crystal & system & theory & remark & distance from O to the nearest Ti [Å] \\
\hline
O substituted for one Ti atom 2.2 Å below the TiN(100) surface & O relaxes off the site & rev-vdW-DF2 & run without spin, though it may be magnetic & 2.14 \\